First-principles data

We ran r2SCAN on Ca2IrSi2 in C2/m and found that its plasma frequency is 2.93 eV, its r.m.s. Fermi speed is 4.39 ×10⁵ m/s, its product of resistivity and mean free path is 26.5 ×10⁻¹⁶ Ω m², its lowest free-carrier plasma energy is 1.95 eV, its ħω_p (max) is 3.97 eV and its ρλ product along the best axis is 15.0 ×10⁻¹⁶ Ω m².

We ran r2SCAN on Y2Ni2Zn in Immm and found that its plasma frequency is 3.89 eV, its r.m.s. Fermi speed is 4.38 ×10⁵ m/s, its product of resistivity and mean free path is 15.0 ×10⁻¹⁶ Ω m², its lowest free-carrier plasma energy is 2.83 eV, its ħω_p (max) is 5.33 eV and its ρλ product along the best axis is 8.93 ×10⁻¹⁶ Ω m².

We ran r2SCAN on Ga3IrY3 in C2/m and found that its plasma frequency is 2.33 eV, its r.m.s. Fermi speed is 3.49 ×10⁵ m/s, its product of resistivity and mean free path is 32.8 ×10⁻¹⁶ Ω m², its lowest free-carrier plasma energy is 1.67 eV, its ħω_p (max) is 3.04 eV and its ρλ product along the best axis is 19.9 ×10⁻¹⁶ Ω m².

We ran r2SCAN on IrGdK2O6 in Fm-3m and found that its plasma frequency is 1.93 eV, its r.m.s. Fermi speed is 2.15 ×10⁵ m/s, its product of resistivity and mean free path is 30.0 ×10⁻¹⁶ Ω m² and its degree of spin polarization of the current is -76 %.